Computed values

Task: estimate the vdW-DF2 result for RuOCl2 (space group Immm) (at 2 GPa).
Answer: density of electronic states g(E) within roughly 0.2 eV on either side of the Fermi level 0.278 states/eV per atom and average Fermi velocity 6.482 10⁵ m/s

Q: What does rMS-RPBEl give for TiTaCo (space group Fmmm) (+1.5% biaxial strain in the (010) plane)?
A: The density of electronic states g(E) within roughly 0.2 eV on either side of the Fermi level is 1.111 states/eV per atom.

Q: What does r2SCAN give for AuRh7 (space group Fm-3m)?
A: The density of electronic states g(E) within roughly 0.2 eV on either side of the Fermi level is 1.594 states/eV per atom, the Hill-averaged shear modulus GH is 125.6 GPa, the modulus of elasticity (Hill average) is 324.8 GPa, the elastic tensor component C11 is 386.3 GPa, the elastic tensor component C44 is 152.8 GPa and the transverse sound velocity vt of the polycrystalline aggregate is 3.057 km/s.

Q: What does rev-vdW-DF2 give for ZnTa4In5 (space group P4/mmm)?
A: The density of electronic states g(E) within roughly 0.2 eV on either side of the Fermi level is 0.566 states/eV per atom.

Q: What does r2SCAN-L give for ZrMoSe4 (space group Cm)?
A: The density of electronic states g(E) within roughly 0.2 eV on either side of the Fermi level is 0.566 states/eV per atom.

Task: estimate the PBEsol result for TiMoN2 (space group P63/mmc) (+1.5% shear strain between [1-100] and [0001]).
Answer: density of electronic states g(E) within roughly 0.2 eV on either side of the Fermi level 0.409 states/eV per atom, strain-induced change in total energy 1.593 meV/atom and σ_shear 3.530 GPa

Q: What does HSE06 give for Mn3Pt (space group P63/mmc)?
A: The density of electronic states g(E) within roughly 0.2 eV on either side of the Fermi level is 0.355 states/eV per atom.

Task: estimate the TPSS result for TaNbS8 (space group P422).
Answer: density of electronic states g(E) within roughly 0.2 eV on either side of the Fermi level 0.205 states/eV per atom

Q: What does r2SCAN give for Hf6AlGaN (space group F-43m) (on the lattice of Hf6InGaN)?
A: The density of electronic states g(E) within roughly 0.2 eV on either side of the Fermi level is 0.828 states/eV per atom.

Task: estimate the r2SCAN result for Co5Ni4 (space group I4/mmm) (+0.75% shear strain between [001] and [110]).
Answer: density of electronic states g(E) within roughly 0.2 eV on either side of the Fermi level 0.915 states/eV per atom, spin polarization ratio near the Fermi energy -70.78 % and maximum spin magnetic moment on a single atom 1.886 Bohr magnetons

Q: What does PBEsol+U give for TiBiO3 (space group R-3c)?
A: The density of electronic states g(E) within roughly 0.2 eV on either side of the Fermi level is 0.315 states/eV per atom.

Task: estimate the PBEsol result for HfTaNbWC4 (space group Cm) (-1.5% uniaxial strain along [001], other dimensions held).
Answer: density of electronic states g(E) within roughly 0.2 eV on either side of the Fermi level 0.304 states/eV per atom, strain-induced change in total energy 4.832 meV/atom and uniaxial tensile stress (negative in compression) -9.529 GPa

Task: estimate the SOGGA11 result for Pd4AuCuSn2 (space group Pmmm) (-3% biaxial strain in the (001) plane).
Answer: density of electronic states g(E) within roughly 0.2 eV on either side of the Fermi level 0.543 states/eV per atom, strain-induced change in total energy 15.57 meV/atom and average in-plane stress (tensile positive) -5.253 GPa

Task: estimate the PBEsol result for VTl2F4 (space group I4/mmm) (-3% biaxial strain in the (110) plane).
Answer: density of electronic states g(E) within roughly 0.2 eV on either side of the Fermi level 0.440 states/eV per atom, spin polarization ratio near the Fermi energy 75.11 %, maximum spin magnetic moment on a single atom 1.952 Bohr magnetons, strain-induced change in total energy 6.189 meV/atom and average in-plane stress (tensile positive) -2.034 GPa

Q: What does HSE06 give for Sc3SnO (space group Pm-3m)?
A: The density of electronic states g(E) within roughly 0.2 eV on either side of the Fermi level is 0.852 states/eV per atom.

Q: What does PBEsol give for InGaPSb (space group P3m1)?
A: The density of electronic states g(E) within roughly 0.2 eV on either side of the Fermi level is 0.166 states/eV per atom and the average Fermi velocity is 3.410 10⁵ m/s.

Task: estimate the optB88-vdW result for Sr2Cu2Al (space group R-3m) (-1.2% biaxial strain in the (0001) plane).
Answer: density of electronic states g(E) within roughly 0.2 eV on either side of the Fermi level 0.668 states/eV per atom

Q: What does r2SCAN give for Hf3VCo4 (space group P4/mmm)?
A: The density of electronic states g(E) within roughly 0.2 eV on either side of the Fermi level is 0.415 states/eV per atom, the spin polarization ratio near the Fermi energy is 66.62 % and the maximum spin magnetic moment on a single atom is 1.446 Bohr magnetons.

Task: estimate the TPSS result for NbRu2Al3 (space group P4/mmm) (+1.12% shear strain between [001] and [100]).
Answer: density of electronic states g(E) within roughly 0.2 eV on either side of the Fermi level 0.705 states/eV per atom

Q: What does PBEsol+SOC give for WGaBr6 (space group F-43m)?
A: The density of electronic states g(E) within roughly 0.2 eV on either side of the Fermi level is 0.768 states/eV per atom.

Q: What does LDA give for IrAl2 (space group Fm-3m) (+2% uniaxial strain along [111], other dimensions held)?
A: The density of electronic states g(E) within roughly 0.2 eV on either side of the Fermi level is 0.413 states/eV per atom, the average Fermi velocity is 8.523 10⁵ m/s, the strain-induced change in total energy is 4.492 meV/atom and the uniaxial tensile stress (negative in compression) is 4.340 GPa.

Q: What does optPBE-vdW give for FeGa6Ge2 (space group P-62m) (on the lattice of FeAl6Ge2)?
A: The density of electronic states g(E) within roughly 0.2 eV on either side of the Fermi level is 0.374 states/eV per atom.

Q: What does r2SCAN give for Hg2Pt2Ga (space group C2/c)?
A: The density of electronic states g(E) within roughly 0.2 eV on either side of the Fermi level is 0.295 states/eV per atom and the energy relative to the Immm phase is 5.17 meV/atom.

Q: What does PBEsol give for gamma-CuTi-type TiAg (+1.6% uniaxial strain along [110])?
A: The density of electronic states g(E) within roughly 0.2 eV on either side of the Fermi level is 0.450 states/eV per atom, the strain-induced change in total energy is 0.879 meV/atom and the uniaxial tensile stress (negative in compression) is 1.163 GPa.